Simulation summary

| Crystal | Space group | Case | Method | Remark | Result |
|---|---|---|---|---|---|
| monoclinic HfO2 with a fluorinated (001) face carrying bridging fluorine at an areal density of 7.6 nm⁻² | - | C atom (bonded to 3 H and N; one of 2 alike) of intact adsorbed HNMe2, adsorption density 0.95 nm⁻² | PBEsol ΔSCF on r²SCAN+rVV10 geometries | its lab check passed, but had no case like this; one of several forms of this termination; the surface is metastable, as it has a lower form | C 1s core-level binding energy (CLBE, from the surface's pre-adsorption vacuum level, aligned to one measured peak) 291.38 eV |
| alpha-Al2O3 | R-3c | Y on Al's site next to a vacancy of O, charge -1, spin 1/2, about C1 symmetry, nucleus: Al with 5 O at 1.87 to 2.05 Å, 3.03 Å from the atom with the most spin | PBEsol on HSE06 geometries | the isotropic part lacks core polarization | a_iso(²⁷Al) -57.0 MHz; ²⁷Al anisotropic hyperfine constant b (A∥ = a + 2b) -1.91 MHz |
| (101) face of alpha-cristobalite SiO2 carrying 4.9 hydroxyls per square nanometre as single silanols | - | surface O atom (bonded to Si, and to Ir of the adsorbate; 0.4 Å below the adsorbate-free surface's top heavy atom) beside the adsorbed product of the step O-H* + Ir(MeCp)(chd) → O-Ir(chd)* + MeCpH (chd = 1,3-cyclohexadiene), adsorption density 0.61 nm⁻² | r²SCAN ΔSCF on r²SCAN+rVV10 geometries | its lab check passed, but had no case like this; the product may have lower forms | O 1s core-level binding energy (CLBE, from the surface's pre-adsorption vacuum level, aligned to one measured peak) 536.80 eV; ΔE_B(O 1s) relative to the substrate line -1.18 eV; O 1s initial-state shift vs. the substrate line -0.11 eV; relaxation contribution to the O 1s chemical shift with respect to the substrate peak -1.07 eV |
| the reaction NH3* → NH2* + H* on Mo(110) precovered with 2.3 acac per nm² | - | 1.75 nm² cell, acac: acetylacetonate | r²SCAN+rVV10//rev-vdW-DF2 | the same calculation in rev-vdW-DF2 missed its lab check on clean surfaces' barriers; the layer has a lower arrangement that the search missed; the clean surface's cell may differ in width | change in transition-state energy from the clean surface, with both energies relative to the gas -0.01 eV |